Computed values

Formula  Space group  Method  Remark  ε(0)
InSiCN  P3m1  PBEsol  -  11.5
AgNaSn2Cl6 (silver sodium tin chloride)  R3, rhombohedral  r²SCAN  -  8.3
NaLiZnTe2 (sodium lithium zinc telluride)  P3m1, trigonal  r²SCAN  -  11.4
NaIF2  P63/mmc, hexagonal  r²SCAN  doubtful  7.3